First-principles data

Crystal  Space group  System  Method  Remark  Result
trigonal Ga<sub>2</sub>AgAu<sub>2</sub>Sc(11-20) surface  P-3m1, #164  t<sub>film</sub> = 4.4 Å  HSE06  doubtful: it includes the strain energy of another functional's geometry  surface energy 1.00 J/m2
Rh3Pt  P63/mmc  -  r2SCAN  -  density of states within about 0.4 eV of the Fermi level 1.767 states/eV per atom
tetragonal TaLiNa<sub>2</sub>S<sub>4</sub>  P-42m, #111  W on the Ta site, substitution level 1/4  SOGGA  -  net spin moment of the cell 1.001 μB; largest spin moment on one atom 0.589 μB
tetragonal Zr<sub>4</sub>ScN<sub>5</sub>(110) surface  I4/m, #87  t<sub>film</sub> = 10.1 Å  PBEsol  -  density of states within about 0.2 eV of the Fermi level 0.347 states/eV per atom
hexagonal Na<sub>6</sub>AsBi(11-20) surface  P-6m2, #187  t<sub>film</sub> = 10.5 Å  r2SCAN  -  surface energy 0.37 J/m2
Ac4O4BrCl3  I4mm  -  PBEsol  -  mean electronic relative permittivity 4.264; long-wavelength refractive index (mean over directions) 2.065; birefringence (extraordinary less ordinary index) -0.030
hexagonal Co<sub>6</sub>HfSi<sub>6</sub>  P6/mmm, #191  Fe on the Co site, x_Fe = 16.7%  r2SCAN  -  density of states within about 0.4 eV of the Fermi level 0.542 states/eV per atom; spin polarisation near the Fermi level -11.73 %; net spin moment of the cell 2.08 μB; largest spin moment on one atom 1.586 μB
hexagonal CoIr<sub>3</sub>  P-6m2, #187  -  PBEsol+SOC  -  calculated band gap 0.00 eV
tetragonal RuBaP(101) surface  P4/nmm, #129  t<sub>film</sub> = 11.2 Å  optB88-vdW  -  work function 3.28 eV
monoclinic Zn<sub>2</sub>Cd<sub>2</sub>Se<sub>3</sub>Te  Pm, #6  neutral Te-on-Zn antisite (site 2 of 4), 32-atom cell, chemical potentials of the pure elements  vdW-DF-C09  doubtful: it includes the strain energy of another functional's geometry  defect formation energy 2.82 eV
trigonal BiPbCsCl<sub>6</sub>(11-20) surface  P312, #149  t<sub>film</sub> = 11.0 Å  HSE06  -  mean distance to the nearest neighbour 2.730 Å; distance between the film's outermost nuclei 10.13 Å; shortest distance between two atoms 2.529 Å
monoclinic Cs<sub>6</sub>P<sub>2</sub>Se<sub>5</sub>S  Cm, #8  -  SCAN+rVV10  -  mean electron mass 0.69 m_e
anti-CdI2-type Ti<sub>2</sub>O  -  S on the O site, substitution level 1/9  r2SCAN  -  lattice constant a 2.996 Å; lattice constant c 4.849 Å; mean distance from the doped site to its 6 nearest neighbours 2.272 Å; change in volume per atom 3.791 %
tetragonal Sn<sub>6</sub>Rh<sub>4</sub>Ba(001) surface  I-42m, #121  t<sub>film</sub> = 14.4 Å  r2SCAN+SOC  -  density of states within about 0.2 eV of the Fermi level 0.421 states/eV per atom
rock-salt CeSb  -  Pb on the Sb site, substitution level 1/16  PBEsol  -  substitution energy 1.44 eV
tetragonal Ba<sub>2</sub>As  I4/mmm, #139  P on the As site, substitution level 1/10  r2SCAN  -  density of states within about 0.4 eV of the Fermi level 0.526 states/eV per atom